{"compound": "Cs4Br3Cl", "space_group": "Im-3m", "method": "revPBE", "CBM effective mass [m_e]": 0.32}
{"compound": "orthorhombic ordered Sn₀.₅Ge₀.₅Se", "space_group": "Pmc2₁", "method": "rev-vdW-DF2", "CBM effective mass [m_e]": 0.24}
{"compound": "rhombohedral MoS₂", "method": "DFT-LDA", "CBM effective mass [m_e]": 0.60, "observed": "MoS2 (P63/mmc): electron mass = 0.85 m_e (approximate, electron-doped surface layer, density of order 1e13 cm-2, ARPES)"}
{"compound": "Sn4Se5S3", "space_group": "Cm", "system": "sheet, 3 layers", "method": "r2SCAN+D3(BJ)-ATM", "remark": "doubtful", "CBM effective mass [m_e]": 0.35}
{"compound": "monoclinic InSe", "system": "two-dimensional structure, 2 layers", "method": "PBE+D3", "CBM effective mass [m_e]": 0.34}
{"compound": "monoclinic AlCl₃", "space_group": "C2/m", "system": "two-dimensional structure, 1 layer", "method": "rev-vdW-DF2", "CBM effective mass [m_e]": 1.38}
{"compound": "trigonal InGaAlP₃", "space_group": "P3m1", "method": "DFT (PBE)", "CBM effective mass [m_e]": 0.12}
{"compound": "rhombohedral LaYGeI₂", "space_group": "R3m", "method": "revPBE", "remark": "doubtful: the gap is so narrow that the bands may be inverted", "CBM effective mass [m_e]": 0.34}